First-principles data

According to PBEsol + Landauer transport, the Σ37 (610)[001] symmetric tilt grain boundary in CsCl-type NiAl (remark: the same calculation in r2SCAN missed its lab check on pure metals' clean boundaries) has a RA product of 0.458 fΩ m², a mean probability of electron backscattering at the interface of 31.3 % and a Landauer G/A of 0.6828 ×10¹⁵ S/m².
At the rev-vdW-DF2 on r2SCAN+rVV10 geometries level, the reaction Si-CH3 + H2O → Si-OH + CH4 of one molecule with one Si-CH3 bond in hydrogenated amorphous SiC with 42 atomic percent hydrogen (simulated as Si₄₀C₄₄H₆₀) (one representative site: d(Si–C) = 1.89 Å, attacked Si neighbors 4 C, leaving C neighbors 3 H + 1 Si, ∠Si–C–X = 104°, 109°, 122° from this bond) (remark: barely checked against measurements; the glass is a bond-switching model; probably about 0.2 eV too low, to judge by coupled cluster on molecules) shows a TS energy (relative to the isolated molecule and bare glass) of 2.00 eV and a transition-state energy above the molecule's lowest state beside the bond of 2.36 eV.
At the RPBE on rescaled rev-vdW-DF2 geometries level, Al_Ti defect at a depth of 4.6 Å in Si/Ti-terminated C54-TiSi₂(131) (lattice constants ordered a < b < c) (remark: the same calculation in rev-vdW-DF2 missed its lab check on pure metals) shows a reaction energy ΔE for host + Al(s) → Al-substituted host + Ti(s) of 2.58 eV.
According to PBE0-D3(BJ)//ωB97X-D3(BJ), the gas-phase dissociative electron attachment e⁻ + SiMe3(NHSiMe3) → SiMe3 + NHSiMe3⁻ (remark: not checked against measurements) has a thermochemical threshold at 0 K of 3.11 eV.